tetragonal cadmium beryllium oxide Cd2Be3O5 in I-4m2 | revTPSS | electron effective mass: 0.27 mₑ